Within r2SCAN meta-GGA, CoNa2S2 (space group #72) is found to have a gap slope with pressure of -38.9 meV/GPa, a calculated gap slope with log volume of 1.45 eV, a calculated least direct gap slope with log volume of 1.63 eV, a log moment slope with log volume of 0.29 and a hydrostatic bulk modulus of 37.1 GPa.
Within r2SCAN meta-GGA, CrAlIn2S6 (space group #15) is found to have a gap slope with pressure of 36.9 meV/GPa, a calculated gap slope with log volume of -2.70 eV, a calculated least direct gap slope with log volume of -2.15 eV, a log moment slope with log volume of 0.34 and a hydrostatic bulk modulus of 73.0 GPa.
BaLa2MgO5 (space group Immm) was studied in r2SCAN meta-GGA, where its gap slope with pressure equals -13.3 meV/GPa, its calculated gap slope with log volume equals 1.54 eV, its calculated least direct gap slope with log volume equals 1.10 eV and its hydrostatic bulk modulus equals 116 GPa.
SrCuScSe2S (space group Cmcm) was studied in r2SCAN meta-GGA, where its gap slope with pressure equals -22.4 meV/GPa, its calculated gap slope with log volume equals 1.40 eV, its calculated least direct gap slope with log volume equals 0.15 eV and its hydrostatic bulk modulus equals 62.4 GPa.